{"formula": "yttrium manganese aluminum carbide YMn2Al2C", "sg": "P4/mmm", "xc": "DFT (r2SCAN)", "net spin moment [μB per atom]": 0.0}
{"formula": "MgAlBO4", "sg": "Pnma", "xc": "r2SCAN + SOC", "spin splitting of the valence band [meV]": 0.00, "VB spin-splitting coefficient α [eV Å]": 0.00, "conduction band spin-splitting energy [meV]": 0.00, "CB spin-splitting coefficient α [eV Å]": 0.00}